First-principles data

We ran SevenNet-l3i5 (machine-learned potential) on BaCu3O4 (No. 223) and found that its formation energy per atom is -0.89 eV/atom.

We ran r2SCAN-L on Ba4TiRuO8 (No. 65) and found that its largest on-site spin moment is 1.360 μ_B.

When Pb2NiO3F (No. 129) is calculated with r2SCAN, the average DOS within approximately ±0.4 eV of the Fermi level is 0.229 states/eV per atom, the spin polarisation in the vicinity of the Fermi level is 54.70 % and the largest on-site spin moment is 1.065 μ_B.

When Ga2Al4AsBi5 (P3m1) (-2% biaxial strain in the (11-20) plane) is calculated with PBEsol, the elastic strain energy is 6.623 meV atom⁻¹ and the mean in-plane stress σ∥ (positive = tensile) is -1.811 GPa.

When MgYRh2Sn2 (P-3m1) is calculated with MACE-MPA-0 (machine-learned potential), the Hill shear modulus is 37.42 GPa, the aggregate Young's modulus Y (VRH) is 98.94 GPa, the elastic modulus C11 is 149.8 GPa, the elastic modulus C12 is 70.53 GPa, the elastic modulus C13 is 66.76 GPa and the elastic modulus C33 is 129.7 GPa.

When Ti6O (No. 162) (+1% uniaxial strain parallel to [0001]) is calculated with HSE06, the average DOS within approximately ±0.2 eV of the Fermi level is 0.468 states/eV per atom.

We ran LDA on Ru2CoPt4Al (P4/mmm) (remark: not the ground state) and found that its net magnetic moment μ is 0.29 Bohr magnetons per atom.

We ran MACE-MPA-0+D3(BJ) (machine-learned potential) on Zn4ScGaO7 (No. 194) and found that its formation energy per atom is -2.09 eV/atom.

We ran MN15-L on La4O3 (No. 139) ((001)-plane biaxial strain: +1%) and found that its average DOS within approximately ±0.2 eV of the Fermi level is 0.675 states/eV per atom.

When Ag2ZnSiSe2Te2 (C2) (-2% uniaxial strain along [100]) is calculated with r2SCAN, the volume per atom is 26.7 Å3/atom.

We ran LDA on 2H-TaS2 (No. 194) ((0001)-plane biaxial strain: +0.5%) and found that its average DOS within approximately ±0.2 eV of the Fermi level is 0.786 states/eV per atom, its elastic strain energy is 0.727 meV atom⁻¹ and its mean in-plane stress σ∥ (positive = tensile) is 1.390 GPa.

We ran HSE06 on Sr8Sn3GeP8 (No. 1) and found that its theoretical minimum direct energy gap is 1.138 eV.

When SbGaS3 (R3m) is calculated with rev-vdW-DF2, the CBM effective mass is 0.35 m0.

We ran r2SCAN on NbV5C2As2 (No. 38) and found that its formation energy per atom is -0.60 eV/atom.

We ran MGGAC on LiNbO3-type MgTiO3 (+0.75% uniaxial strain parallel to [1-100]) and found that its theoretical Eg is 4.19 eV. In the lab, unstrained MgTiO3 (geikielite, R-3) shows a band gap of 3.7 eV.

When C12H14Ru (No. 19) (under an applied pressure of 1.5 GPa) is calculated with rVV10, the frequency of the lowest Γ-point optical mode (negative values denote imaginary frequencies) is 40.95 cm-1.